Calculated properties

Q: What does r2SCAN give for calcium zirconium hexafluoride (space group P21/m)?
A: The magnetic moment is 0.0 μ_B/atom.